HSE06 ΔSCF on r2SCAN+rVV10 geometries predicts that an O atom (in C2CoO2; bonded to C; one of 2 alike) of the adsorbed product of the step O-H* + CoCp(CO)2 → O-Co(CO)2* + CpH on hydroxylated α-Al2O3(0001), with 15.3 bridging OH per nm² (coverage 0.73 per nm²) (remark: not checked against measurements; the product may have lower forms; less sure, as electrons probably drifted into a level that the hole pulls down) has a core-level O 1s binding-energy shift (relative to O bonded to C in gaseous CoCp(CO)2) of -1.06 eV.

HSE predicts that substitutional Hf in diamond (carbon) (charge +1, spin 1/2, about Cs symmetry, nucleus: C with 3 C at 1.46 to 1.53 Å and 1 Hf at 1.89 Å, with the most spin, mean of 2 alike) has an isotropic ¹³C hyperfine coupling constant of 38.0 MHz, a dipolar ¹³C hyperfine coupling constant T (A∥ = a_iso + 2T) of 33.7 MHz, a net unpaired spin inside the atomic Voronoi polyhedron of 0.263 electrons, a site-projected net spin of s character (PAW sphere) of 0.011 electrons and a site-projected net spin of p character (PAW sphere) of 0.179 electrons.

HISS gives interstitial H near the SiO2/Si0.75Ge0.25(001) interface, with Si0.75Ge0.25 strained to match Si (0.9 Å into the amorphous SiO2 from interface 2, bonded to 1 O at charge +1, bonded to 1 Si at charge -1) (remark: one site in one model; its rebonding leaves an atom further out short of a bond; a lower state of another sort isn't counted; the same calculation in HSE06 missed its lab check) a Fermi level position above the Si0.75Ge0.25 VBM where the stable charge state changes between 0 and -1 of 0.91 eV.

r²SCAN gives cleavage along the (0001) plane of hexagonal hafnium in P63/mmc, hexagonal (cut between atomic planes 2.52 Å apart) (remark: r2SCAN probably overstates the clean faces' magnetism) an unrelaxed separation energy at an opening displacement of 1.4 Å of 2.387 J/m^2, an unrelaxed separation energy at an opening displacement of 1.9 Å of 3.109 J/m^2, an unrelaxed separation energy at an opening displacement of 2.6 Å of 3.663 J/m^2, an unrelaxed separation energy at an opening displacement of 3.6 Å of 3.974 J/m^2 and an unrelaxed cleavage energy at full separation of 4.050 J/m^2.

ωB97X-D3(BJ) gives the gas-phase ligand exchange Ir(acac)(cod) + AlCl3 → Ir(cod)Cl + Al(acac)Cl2 (acac: acetylacetonate, cod: 1,5-cyclooctadiene) a new Ir–Cl bond length in the first product of 2.29 Å, a Mayer bond order of the new Ir-Cl bond in the first product of 0.84, a charge on Ir in the first product from Hirshfeld population analysis of 0.24 e, an Al-O bond length in the second product (bond formed by the reaction) of 1.80 Å, a MBO of the newly formed Al–O bond in product 2 of 1.56 and a Hirshfeld charge of the aluminum atom in the second product of 0.47 e.

r2SCAN+rVV10 with HSE06 band edges + a polaron self-interaction correction predicts that a substitutional K impurity at the Cd site in zinc-blende cadmium telluride in F-43m, cubic (in the growth that favours it most, with chemical potentials relative to the elements of -2.03 eV for K and -0.95 eV for Cd) (remark: not checked against measurements) has a formation energy at the VBM for charge state 0 of 1.69 eV.

rev-vdW-DF2 predicts that the band of the antisymmetric Rh-O stretch of O bonded to three Rh (4 modes per cell) at the reacting site after the step O2 → O* + O* (O2 dissociates at its O-O bond) on bare Rh(111) (1.0 nm² cell) (remark: the product may have lower forms) has an avg. bond length (stretching bonds) of 1.995 Å.

r2SCAN on r2SCAN+rVV10 geometries predicts that a C atom (in C2H5; bonded to 2 H and C, and to Pd of the surface; one of 2 alike) of reacted AlEt3 (split into C2H5Al (on Pd) and 2 × C2H5 (on Pd)) on adsorbate-free Pd(111) (coverage 0.95 per nm²) (remark: other products may be lower) has a net Bader charge of the carbon atom in the ground state of -0.11 e, a final-state Bader charge of C, including the core-hole charge of -1.04 e and a gain in QTAIM electron population of the adsorbate due to the core hole (exaggerates the charge transfer) of 0.84.

optB88-vdW//rev-vdW-DF2 gives the reaction cyclo[C(CHC)CCHCHCH]* → cyclo[C(CH)CCHCHCH]* + C* on Al-terminated Ni2Al3(10-11) (remark: the same calculation in rev-vdW-DF2 missed its lab check) an activation energy from the adsorbed reactant of 1.07 eV.

r²SCAN gives an In vacancy near the interface of pseudomorphic In0.5Ga0.5As on InP(001) (2.2 Å into the In0.5Ga0.5As from interface 1, at a site bonded to 4 As) (remark: one site in one model; the defect moves or rebonds away from this site; not converged with the cell's size; a broken-symmetry spin state; the same calculation in HSE06 missed its lab check) a spacing of the (q/q−1) and (q+1/q) charge transition levels, U_eff = ε(q/q−1) − ε(q+1/q), at q = 0 of -0.25 eV and a spacing of the (q/q−1) and (q+1/q) charge transition levels, U_eff = ε(q/q−1) − ε(q+1/q), at q = -1 of -0.08 eV.

r2SCAN on r2SCAN+rVV10 geometries predicts that a surface O atom (bonded to 2 H and 2 La; donating an H bond to O; 0.2 Å above the adsorbate-free surface's top heavy atom) beside reacted B2H6 (rearranged) on hydroxylated hexagonal La2O3(0001), with 10.0 OH per nm² (coverage 0.83 per nm²) (remark: one of several forms of this termination; the surface is metastable, as it has a lower form; other products may be lower) has a net Bader charge of the oxygen atom in the ground state of -1.37 e.

PBEsol ΔSCF on r2SCAN geometries predicts that the N-Nb pair (N(S)–Nb(Mo)) in molybdenite (molybdenum disulfide) in P63/mmc, hexagonal (2H polytype, at the measured lattice, charge 0, atom: Mo with 1 N at 2.00 Å and 5 S at 2.40 to 2.43 Å, 2.0 Å from the defect) (remark: such values missed their lab check, which had only other elements) has a Mo 3d core-electron binding energy shift (ΔCEBE) relative to the pristine lattice of -0.11 eV.

ωB97M-V//r2SCAN+rVV10 predicts that the reaction Mn* + 2 Cl* + CF3COOH(g) → Mn vacancy + MnCl(CF3COO)(g) + HCl(g) at a top Mn atom (originally bonded to 5 Cl) on MnCl2(10-14) (1.58 nm² cell) (remark: r2SCAN+rVV10 missed its lab check on which materials etch) has a net reaction energy per atom removed of 3.25 eV.

RPBE on rescaled r2SCAN geometries predicts that a suspended (112)-oriented film, 0.66 nm in thickness, of tetragonal niobium phosphide in I41md, tetragonal (6 atomic layers, unlike faces with the top one Nb-terminated, with 3.4 O atoms/nm² adsorbed in an ordered layer on the top face, 300 K, current along [1-10]) (remark: not checked against measurements; for the clean film: functionals differ widely on its moments) has a ballistic conductance relative to the clean film along the same crystal direction of 0.567.

r2SCAN+rVV10 predicts that a substitutional oxygen pair on neighboring Te sites in opposite sublayers of substrate-free monolayer MoTe2 (2H phase) (remark: not checked against measurements) has a binding energy of the complex for neutral defects (positive if bound) of 0.40 eV.

r²SCAN predicts that a Ga atom (bonded to 4 O; 3.95 Å from the defect) at an O vacancy (charge +2; the missing O was bonded to 2 Ga and 1 Zn; nearest metals Ga at 2.0 Å, Zn at 2.1 Å, Zn at 2.7 Å, Ga at 3.2 Å and Ga at 3.2 Å) in amorphous In-Ga-Zn-O (In:Ga:Zn = 2:3:1) (remark: such values missed their lab check; a learned potential made the glass; includes a lasting rearrangement of the glass) has a ⁷¹Ga C_Q of -17.0 MHz and a quadrupolar asymmetry of 0.53.

r2SCAN+rVV10 gives a regular Si-O bond near the interface of amorphous Al2O3 on amorphous SiO2 (0.4 Å into the amorphous Al2O3 from interface 1, total charge 0, reaction: Si-O + H2O → Si-OH + H-O) (remark: one path at one site in one model; not checked against measurements) an Ea,fwd of 2.63 eV, a barrier height for the reverse reaction of 1.84 eV and an energy of reaction (final minus initial state) of 0.79 eV.

r2SCAN molecular dynamics gives the recoil ejection of N from the surface of bare GaN(10-10) slab (kick along the outward normal to the N atom, which has 3 N-Ga bonds to the surface and is outermost, 0.99 nm² cell at 0 K, one trajectory after a recoil of 8.135 eV) a change in potential energy ΔU at t = 5.2 fs of 1.14 eV, a change in potential energy ΔU at t = 11.2 fs of 3.75 eV, a change in potential energy ΔU at t = 17.76 fs of 5.24 eV, a change in potential energy ΔU at t = 27.1 fs of 5.71 eV, a change in potential energy ΔU at t = 37.62 fs of 5.94 eV and a change in potential energy ΔU at t = 51.27 fs of 6.18 eV.

r²SCAN predicts that the N-N pair (N(O)–N(O)) in anatase titanium dioxide in I41/amd, tetragonal (charge +2, Ci but nearly C2h symmetry) has a N–N bond length at the defect of 1.229 Å and a total spin magnetic moment of 0 Bohr magnetons.

r2SCAN ΔSCF on r2SCAN+rVV10 geometries gives a C atom (bonded to 3 H and S; one of 2 alike) of intact adsorbed Me2S2 on adsorbate-free Cu(111) (coverage 1.14 per nm²) (remark: not checked against measurements; at best metastable, as a reacted form is lower) a core-level C 1s binding-energy shift (relative to C bonded to 3 H and S in gaseous Me2S2, after adding the adsorbate-free surface's work function) of -0.70 eV, an initial-state part of the C 1s shift (relative to C bonded to 3 H and S in gaseous Me2S2, after adding the adsorbate-free surface's work function) of 1.64 eV and a final-state (screening) part of the C 1s shift (relative to C bonded to 3 H and S in gaseous Me2S2, after adding the adsorbate-free surface's work function) of -2.34 eV.

r2SCAN on r2SCAN+rVV10 geometries predicts that a surface Hf atom (bonded to 5 O and N, and to O of the adsorbate; 1.2 Å below the adsorbate-free surface's top heavy atom) beside reacted hexafluoroacetylacetone (enol) (split into C5HF6O2 (on Hf) and H (on O)) on aminated monoclinic HfO2(001) slab with 3.8 NH2 and 3.8 OH per nm², both in bridge sites (coverage 0.95 per nm²) (remark: the surface is metastable, as it has a lower form; other products may be lower) has a net Bader charge of the hafnium atom in the ground state of 2.65 e and a final-state Bader charge of Hf, including the core-hole charge of 2.79 e.

r2SCAN on HSE06 geometries gives the C-C pair (C(P)–C(P)) in zinc-blende indium phosphide (charge +1, spin 1/2, about Cs symmetry, nucleus: In with 1 C at 2.35 Å, 2 P at 2.61 Å and 1 In at 3.08 Å, 3.75 Å from the atom with the most spin) (remark: this charge is never the stable one) a net unpaired spin inside the atomic Voronoi polyhedron of 0.080 electrons.

ωB97X-D3(BJ) predicts that the transition state of the gas-phase protolysis W(NH2)Cl5 + NH3 → W(NH2)2Cl4 + HCl (singlet path) has a r(H–Cl) for the bond being formed of 1.54 Å and a Mayer bond order between the bond-forming H and Cl atoms of 0.56.

r2SCAN+rVV10 on rescaled rev-vdW-DF2 geometries predicts that outward diffusion of C at the Ru(10-11) surface (1.5 C atoms/nm², from its most stable site 2.15 to 4.3 Å deep to that up to 2.15 Å deep) (remark: the same calculation in rev-vdW-DF2 missed its lab check) has an overall activation barrier Ea (not ZPE-corrected) of 1.65 eV.

r²SCAN predicts that an O atom (bonded to 4 In; 3.17 Å from the defect) at interstitial H (charge +1; as a hydroxyl; nearest metals In at 2.6 Å, In at 2.7 Å, In at 2.8 Å, In at 2.9 Å and In at 3.0 Å) in amorphous InZnO_x (In/Zn = 2/1) (remark: not checked against measurements; a learned potential made the glass; without the cell's charged background, about 0.2 eV higher per unit of positive charge; with the core hole its sign may differ) has an O 1s XPS binding energy shift (initial-state approximation) referenced to the mean of all O sites in the defect-free film of -0.09 eV and an initial-state O 1s core-level binding energy shift relative to the same atom in the defect-free structure of 0.12 eV.

RPBE on r2SCAN geometries predicts that a neutral lattice vacancy in cubic silver in Fm-3m, cubic (remark: not checked against measurements) has a formation energy of 0.64 eV.

PBEsol on r2SCAN geometries predicts that a substitutional Ag impurity at the Si site in cubic nickel disilicide in Fm-3m, cubic (remark: not checked against measurements) has a solution energy of Ag relative to bulk Ag and bulk Si of 0.40 eV.

harmonic transition-state theory on RPBE//rev-vdW-DF2 gives BH3(ads) → BH2(ads) + H(ads) on Mo(321) at a Br precoverage of 7.2 nm⁻² (1.11 nm² cell) a log10 of the forward rate coefficient in s⁻¹ at 200 °C of 13.0, a log10 of the forward rate coefficient in s⁻¹ at 300 °C of 13.0, a log10 of the forward rate coefficient in s⁻¹ at 400 °C of 13.1 and a log10 of the backward rate constant in site⁻¹ s⁻¹ at 300 °C and unit coverages of 7.9.

GGA-PBEsol predicts that layered hexagonal (held flat) Al0.67Sc0.33N with As on 8.33% of the anion sites (stress-free, one quasi-random Al32Sc16N44As4 cell) (remark: not checked against measurements) has an energy relative to the wurtzite phase of 162.6 meV per formula unit.

r²SCAN predicts that an H atom (of a hydroxyl; nearest O at 0.997 and 1.74 Å; its O has Ga at 1.97 Å (which has 5 O), In at 2.15 Å (6 O), Zn at 2.21 Å (5 O)) at interstitial H (charge +1; as a hydroxyl; nearest metals Zn at 2.5 Å, Ga at 2.6 Å, In at 2.6 Å, Ga at 2.8 Å and Ga at 2.8 Å) in amorphous In-Ga-Zn-O (In:Ga:Zn = 1:4:1) (remark: such values missed their lab check, which had only other elements; a learned potential made the glass; includes a lasting rearrangement of the glass) has a quadrupolar coupling C_Q(²H) of 0.202 MHz and a quadrupolar asymmetry of 0.06.

CCSD(T)//ωB97X-D3(BJ) predicts that the BH2 + rearranged NiPr2⁺ + 2e⁻ channel in the electron ionization of gas-phase BH2(NiPr2) (remark: not checked against measurements) has a thermochemical onset at 0 K of 10.27 eV.

r²SCAN predicts that B(i) migration in cubic tungsten mononitride in Pm-3m, cubic (at the highest saddle for diffusion in three dimensions, B next to 1 N) has a shortest boron-nitrogen distance of 1.48 Å, a distance from B to the nearest ideal W lattice site of 1.52 Å and a site-to-site distance d for the B jump of 2.52 Å.